Computed values

r2SCAN with HSE06's shift gives amorphous Sb<sub>40</sub>Se<sub>31</sub>Te<sub>29</sub> (remark: a learned potential made the glass) an optical constant n at 1550 nm of 4.249.
r2SCAN with HSE06's shift gives amorphous Te<sub>50</sub>Ge<sub>34</sub>Se<sub>16</sub> (remark: a learned potential made the glass) an optical constant n at 1550 nm of 3.918.
r2SCAN with HSE06's shift predicts that amorphous Ge<sub>32</sub>Se<sub>28</sub>Te<sub>25</sub>Sb<sub>15</sub> (remark: a learned potential made the glass) has an optical constant n at 1550 nm of 4.344.
r2SCAN with HSE06's shift predicts that amorphous Te<sub>58</sub>S<sub>22</sub>Ge<sub>20</sub> (remark: a learned potential made the glass) has an optical constant n at 1550 nm of 4.033.
r2SCAN with HSE06's shift predicts that amorphous Te<sub>38</sub>Ge<sub>26</sub>S<sub>18</sub>Se<sub>18</sub> (remark: a learned potential made the glass) has an optical constant n at 1550 nm of 3.182.
r2SCAN with HSE06's shift gives amorphous Te<sub>57</sub>Ge<sub>29</sub>Ga<sub>14</sub> (remark: a learned potential made the glass) an optical constant n at 1550 nm of 4.105.
r2SCAN with HSE06's shift gives amorphous Te<sub>46</sub>Ge<sub>38</sub>S<sub>16</sub> (remark: a learned potential made the glass) an optical constant n at 1550 nm of 3.753.
r2SCAN with HSE06's shift gives amorphous Ge<sub>42</sub>S<sub>36</sub>As<sub>22</sub> (remark: a learned potential made the glass) an optical constant n at 1550 nm of 3.592.
r2SCAN with HSE06's shift predicts that amorphous Sb23Ge14As5S58 (remark: a learned potential made the glass) has an optical constant n at 1550 nm of 2.566.
r2SCAN with HSE06's shift predicts that amorphous Te<sub>57</sub>Se<sub>33</sub>Sb<sub>10</sub> (remark: a learned potential made the glass) has an optical constant n at 1550 nm of 4.444.
r2SCAN with HSE06's shift gives amorphous Si42Ge17Se41 (remark: a learned potential made the glass) an optical constant n at 1550 nm of 3.055.
r2SCAN with HSE06's shift gives amorphous As<sub>40</sub>Ge<sub>29</sub>Te<sub>18</sub>S<sub>13</sub> (remark: a learned potential made the glass) an optical constant n at 1550 nm of 4.158.
r2SCAN with HSE06's shift gives amorphous Se<sub>64</sub>Ge<sub>36</sub> (remark: a learned potential made the glass) an optical constant n at 1550 nm of 2.561.
r2SCAN with HSE06's shift predicts that amorphous Si<sub>38</sub>Ge<sub>31</sub>Se<sub>31</sub> (remark: a learned potential made the glass) has an optical constant n at 1550 nm of 3.514.
r2SCAN with HSE06's shift gives amorphous Se<sub>44</sub>Ge<sub>27</sub>As<sub>23</sub>S<sub>6</sub> (remark: a learned potential made the glass) an optical constant n at 1550 nm of 2.857.
r2SCAN with HSE06's shift predicts that amorphous Se<sub>42</sub>Sb<sub>28</sub>S<sub>20</sub>Ge<sub>10</sub> (remark: a learned potential made the glass) has an optical constant n at 1550 nm of 2.805.